First-principles data

Cs4RhO4 (C2/m), P on the O site (PO), 1-in-16 replacement / PBEsol (remark: doubtful) / computed width of the largest electronic gap close to EF 0.224 eV